Computed values

| formula | space group | functional | result |
|---|---|---|---|
| Ca₂IrAgN | P4/mmm, No. 123 | r2SCAN meta-GGA | 11 component of the elastic stiffness tensor in Voigt notation 129 GPa; 12 component of the elastic stiffness tensor in Voigt notation 23.1 GPa; 13 component of the elastic stiffness tensor in Voigt notation 48.6 GPa; 33 component of the elastic stiffness tensor in Voigt notation 406 GPa; 44 component of the elastic stiffness tensor in Voigt notation 32.8 GPa; 66 component of the elastic stiffness tensor in Voigt notation 26.2 GPa |
| Mg₂Ag₄Sn | Immm, No. 71 | r2SCAN meta-GGA | 44 component of the elastic stiffness tensor in Voigt notation 22.2 GPa; 55 component of the elastic stiffness tensor in Voigt notation 22.8 GPa; 66 component of the elastic stiffness tensor in Voigt notation 34.6 GPa |
| HfNi₁₂Ga₃ | P4/mmm, No. 123 | r2SCAN meta-GGA | 11 component of the elastic stiffness tensor in Voigt notation 286 GPa; 12 component of the elastic stiffness tensor in Voigt notation 153 GPa; 13 component of the elastic stiffness tensor in Voigt notation 166 GPa; 33 component of the elastic stiffness tensor in Voigt notation 272 GPa; 44 component of the elastic stiffness tensor in Voigt notation 131 GPa; 66 component of the elastic stiffness tensor in Voigt notation 122 GPa |
| K6CoSe4 | P63mc | r²SCAN+rVV10 | 11 component of the elastic stiffness tensor in Voigt notation 41.7 GPa; 12 component of the elastic stiffness tensor in Voigt notation 16.7 GPa; 13 component of the elastic stiffness tensor in Voigt notation 16.7 GPa; 33 component of the elastic stiffness tensor in Voigt notation 28.6 GPa; 44 component of the elastic stiffness tensor in Voigt notation 12.3 GPa |